Calculated properties

Compound & Symmetry & Functional & Cell volume per atom [Å³/atom] \\
\hline
CsTlGe$_{2}$Br$_{6}$ & R3m, rhombohedral & HSEsol & 35 \\